DFT results

Crystal  Space group  System  expt.  Functional  Remark  Result
Si4C3Ge  I-42m  -0.8% uniaxial strain along [001]  -  DFT-PBEsol  -  strain energy per atom 0.558 meV atom⁻¹; uniaxial tensile stress (negative in compression) -1.722 GPa
ordered Sc0.5In0.5N  Cm, No. 8  -  -  DFT-PBEsol  -  softest optical mode frequency at q = 0 (negative if unstable) 97.13 cm⁻¹; ⟨ε∞⟩ 6.840; zero-frequency electronic refractive index (directional average) 2.615
In2AlN3  P3m1, No. 156  -1% uniaxial strain along [0001]  -  DFT-HSE06  -  theoretical VBM–CBM gap 1.4 eV
Mg3SrO4  Cmmm  -  -  DFT-PBEsol  -  softest optical mode frequency at q = 0 (negative if unstable) 134.3 cm⁻¹
TaVCu6Zn4  I4/mmm, No. 139  at 20 GPa  -  r²SCAN+SOC  -  volume per atom 12 Å^3/atom
LaAlCN2O2  P3m1  -  -  DFT-HSE06  -  theoretical minimum direct band gap 4.313 eV
Pb2CdSe3  P-3m1, No. 164  -  -  DFT (LDA)  -  B0 65 GPa
CaMg3Se4  Cm, No. 8  -3.6% uniaxial strain along [010], other dimensions held  -  DFT-r2SCAN  without LO-TO splitting  top zone-centre optical mode 318 cm⁻¹
tellurium(IV) oxide  C2, No. 5  +1.5% biaxial strain in the (100) plane  unstrained TeO2 (P41212): refractive index 2.35  HSE06+BSE  -  index of refraction at 589 nm (excitons included) 2.397
Cu2Si  Fm-3m, No. 225  on the lattice of Cu2Ge  -  DFT-PBEsol  without LO-TO splitting  top zone-centre optical mode 294 cm⁻¹
Ti3PtB4  Pmmm, No. 47  -  -  DFT-PBEsol  -  volume per atom 10 Å^3/atom
BaRhO2  Cmcm  -  -  MACE-MPA-0 (machine-learned potential)  -  volume per atom 18 Å^3/atom